Crystal; Space group; Method; Remark; Magnetic moment [μ_B/atom]; expt.
monoclinic BiAsTe₃; C2/m; r2SCAN+D4; -; 0.0; -
Li7CuFe2O10; C2/m; r2SCAN+U; the magnetic order is undecided; 0.1; -
KBiTi2O6; Amm2; r²SCAN; -; 0.0; -
trigonal ZnLaNS; P3m1; r2SCAN+rVV10; -; 0.0; -
trigonal PbKIO₆; P312; r2SCAN+rVV10; -; 0.0; -
cubic GdAgRb₂Cl₆; Fm3̄m; r2SCAN+rVV10; the magnetic order is undecided; 0.7; -
RaGe; Cmcm; r²SCAN; -; 0.0; -
L21 AlTaRu₂; -; r²SCAN; -; 0.0; -
Ti2CuBe3; R-3m; LDA; -; 0.3; TiBe1.5Cu0.5 (alloy, Fd-3m): saturation moment per atom 0.08 μB (from spontaneous magnetization)
RbNiCl3; P63/mmc; GGA-PBE; -; 0.0; -
orthorhombic CoZrAs; Pnma; LDA; -; 0.0; -
orthorhombic AlSbO₄; Pnc2; r²SCAN; -; 0.0; -
trigonal TiUCs₂Se₆; P3̄m1; r²SCAN; the magnetic order is undecided; 0.0; -
monoclinic TlRbO; C2/m; r2SCAN+rVV10; -; 0.0; -
trigonal VCoS₂; P3m1; r²SCAN; -; 0.0; -
orthorhombic Ge₂Te₃; F222; r2SCAN+rVV10; -; 0.0; -
rhombohedral Y₃GdS₆; R3; GGA-PBE; -; 0.7; -
orthorhombic VOBr₂; Imm2; r2SCAN+U; the magnetic order is undecided; 0.2; -
rhombohedral Be₂Sc₂C₂O; R3̄m; r²SCAN; -; 0.0; -
tetragonal Zn₄KAs₃; P4/mmm; r2SCAN+rVV10; -; 0.0; -
tetragonal Th₂BiN₂; I4/mmm; r²SCAN; -; 0.0; -
CuCo2O4; I41/amd; r2SCAN+U; the magnetic order is undecided; 0.0; -
trigonal NiCa₉; P3̄m1; GGA-PBE; -; 0.0; -
palmierite-type Ba₃P₂O₈; -; r2SCAN+rVV10; -; 0.0; -
orthorhombic Ni₅CeSb₃; Cmcm; r²SCAN; the magnetic order is undecided; 0.2; -
tetragonal MoPb₂O₅; P4mm; r²SCAN; -; 0.0; -
Li4Sn; R-3m; r²SCAN; -; 0.1; -
tetragonal ZrHfSr₂O₆; I4/m; GGA-PBE; -; 0.0; -
Y3CuSnS7; P63; r2SCANh; -; 0.0; -
cubic Mn₄Cu₃SrO₁₂; Im3̄; GGA-PBE; -; 0.5; -
monoclinic Tl₂O₃; P2₁; r²SCAN; -; 0.0; -
I-AuBr; I41/amd; r2SCAN+rVV10; -; 0.0; -